Simulation summary

formula  symmetry  case  functional  remark  result
L12 PdNi3  -  Au_Ni, 8.33% Au doping  DFT-PBE  -  electronic density of states near the Fermi level (within about 0.4 eV) 1.505 states/eV per atom; electron spin polarization in an energy window around E_F -66.51 %; net μ_spin per cell 8.811 μ_B; largest local spin magnetic moment μ_spin 0.753 μ_B
BaPd2PAs  P4/mmm  neutral P vacancy, 30-atom cell  DFT-PBEsol  doubtful  electronic density of states near the Fermi level (within about 0.4 eV) 0.478 states/eV per atom
MoWN2  P3m1  C_N (site 2 of 4), 1 out of 16  DFT-PBE  -  electronic density of states near the Fermi level (within about 0.4 eV) 0.371 states/eV per atom
TaSe2  P63/mmc  -  optB88-vdW  doubtful  electronic density of states near the Fermi level (within about 0.4 eV) 0.660 states/eV per atom